## monoclinic Ga₂O₇Si₂ (space group C2/m)
r²SCAN results
mean electronic dielectric constant ε_∞: 3.219
directionally averaged long-wavelength refractive index: 1.794

## monoclinic F₄O₂Rb₂Te (space group C2/m)
r2SCAN+D4 results
mean electronic dielectric constant ε_∞: 2.345
directionally averaged long-wavelength refractive index: 1.531